First-principles data

According to RPA@r2SCAN, HfAlNbN3 (P3m1) has an E_form of -1.3 eV/atom.

At the GGA-PBEsol level, Lu4Co2NiZn (R-3m) shows an E_form of -0.3 eV/atom.

At the PET-OMAD-S (machine-learned potential) level, RhAuCu4 (Pmmm) shows an E_form of 0.0 eV/atom.

At the MACE-MPA-0 (machine-learned potential) level, LaPtSn (F-43m) shows an E_form of -1.0 eV/atom.

At the mBEEF level, LaZn4Ga2 (Cmmm) (remark: doubtful: it includes the strain energy of another functional's geometry) shows an E_form of -0.4 eV/atom.

According to optB88-vdW, MgLaAgPb2 (I-4m2) has an E_form of -0.3 eV/atom.

At the LDA level, Ta3Ni4 (I4/mmm) (remark: doubtful: it includes the strain energy of another functional's geometry) shows an E_form of -0.3 eV/atom.

At the BEEF-vdW level, Sc2PdGa2 (P4/mbm) shows an E_form of -0.7 eV/atom.

At the OFR2 level, Fe2Ni3Cu (P4/mmm) (remark: doubtful: it includes the strain energy of another functional's geometry) shows an E_form of 0.0 eV/atom.

According to HSE, Ag2SiSe3 (P21/c) has an E_form of -0.4 eV/atom.

At the HSE level, Mo4Co2NiRu (Pmm2) (remark: doubtful: it includes the strain energy of another functional's geometry) shows an E_form of 0.3 eV/atom.

At the HSE level, TaMnCoAl (F-43m) shows an E_form of 0.0 eV/atom.